crystal & case & functional & remark & isotropic ²⁹Si hyperfine parameter A$_{iso}$ [MHz] & anisotropic HF interaction constant b for ²⁹Si (defined by A∥ = a + 2b) [MHz] \\
\hline
silicon (Si) & Rh interstitial defect (Rh$_\text{i}$), charge +1, spin 1, about Td symmetry, nucleus: Si with 4 Si at 2.36 Å, 6.08 Å from the atom with the most spin, mean of 24 alike & HSE06 & the isotropic part lacks core polarization & -0.54 & -0.43 \\